First-principles data

At the r2SCAN meta-GGA level, Ag2CuSb (#31) shows a calculated density of 9.250 g/cm³, an average nearest-neighbor distance of 2.810 Å, a lattice parameter along the a axis of 4.580 Å, a unit-cell parameter b of 5.261 Å, a unit-cell edge length c of 5.976 Å and a mean distance between the antimony site and the 12 closest atoms of 2.963 Å.
At the GGA-PBEsol level, Ta6PtAl (Pm-3) shows a calculated density of 15.97 g/cm³, an average nearest-neighbor distance of 2.640 Å, a lattice parameter along the a axis of 5.142 Å and a mean distance between the tantalum site and the 14 closest atoms of 2.988 Å.